At the r2SCAN+rVV10//rev-vdW-DF2 level, MoCl5 adsorbed on Si-precovered Mo(321) with 5.4 Si atoms per nm² (surface cell area 1.11 nm²) (remark: the same calculation in rev-vdW-DF2 missed its lab check on clean surfaces; an adsorbed state may be short-lived; it may split as it lands; the clean surface was searched harder than the layer) shows an E_ads − E_ads(clean surface), positive if weaker of 3.10 eV.
According to RPBE//rev-vdW-DF2, (CH3)2NNH2 adsorbed on Ru(0001) precovered with 1.3 PhEt per nm² (1.59 nm² cell, PhEt: ethylbenzene) (remark: the same calculation in rev-vdW-DF2 missed its lab check on clean surfaces; the clean surface's cell may differ in width) has an E_ads − E_ads(clean surface), positive if weaker of 0.44 eV.